Compound & Symmetry & Functional & Result \\
\hline
Na2Cr2TaSe6 & C2/m, no. 12 & r²SCAN & Cr–Se nearest-neighbor distance 2.55 Å; Ta–Se nearest-neighbor distance 2.59 Å; Na–Se nearest-neighbor distance 2.97 Å \\
Ti6IrC4 & Cmcm, no. 63 & r²SCAN & Ti–C nearest-neighbor distance 2.06 Å; Ti–Ir nearest-neighbor distance 2.48 Å \\
CsAg4Pb3Cl12 & R32 & r²SCAN+rVV10 & Ag–Cl nearest-neighbor distance 2.43 Å; Pb–Cl nearest-neighbor distance 2.78 Å; Cs–Cl nearest-neighbor distance 3.47 Å \\
Y7Ir2Se2 & Imm2 & r²SCAN & Y–Ir nearest-neighbor distance 2.82 Å; Y–Se nearest-neighbor distance 2.98 Å \\
SrBiBS4 & P2_1/m, no. 11 & r²SCAN & B–S nearest-neighbor distance 1.91 Å; Bi–S nearest-neighbor distance 2.70 Å; Sr–S nearest-neighbor distance 3.00 Å \\
AgNb14O36 & Immm & r²SCAN & Nb–O nearest-neighbor distance 1.76 Å; Ag–O nearest-neighbor distance 2.40 Å \\
Ba4TiNb3O12 & Im-3m & r²SCAN+U & Ti–O nearest-neighbor distance 2.03 Å; Nb–O nearest-neighbor distance 2.04 Å; Ba–O nearest-neighbor distance 2.88 Å \\
K2LiSnF6 & R-3m & r²SCAN & Li–F nearest-neighbor distance 1.77 Å; Sn–F nearest-neighbor distance 1.97 Å; K–F nearest-neighbor distance 2.68 Å \\